Simulation summary

The point defect Ti_i in rhombohedral Bi2Se3 in R-3m was studied in r²SCAN+rVV10, where its distance from the Ti atom to its nearest neighbour, Se (charge +4) equals 2.58 Å, its distance from the Ti atom to its nearest neighbour, Se (charge +3) equals 2.63 Å and its distance from the Ti atom to its nearest neighbour, Se (charge +2) equals 2.68 Å.